Computed values

| crystal | case | theory | shortest interfacial O-Ga bond, adsorbate O to substrate Ga [Å] | shortest interfacial O-P bond, adsorbate O to substrate P [Å] |
|---|---|---|---|---|
| O3 adsorbate on a clean GaP(110) substrate | coverage 0.80 per nm², reacted: split into O (on Ga and P), PO (with P from the surface, on Ga) and O (on Ga), 2 O-O bonds opened | r2SCAN+rVV10 | 1.90 | 1.54 |